Simulation summary

At the MACE-MPA-0+D3(BJ) (machine-learned potential) level, AlGa₄P₅ (space group I4̄m2) shows a bulk modulus of 87 GPa. According to PBEsol, LuThAl6 (space group P-6m2) has a bulk modulus of 85 GPa.